Simulation summary

Compound & Space group & Method & Shortest center-to-vertex distance in the Np coordination polyhedron [Å] & Maximum distance from Np to its first-shell neighbors [Å] \\
\hline
NpSi2 & C2/c & DFT (PBEsol) & 2.963 & 3.056 \\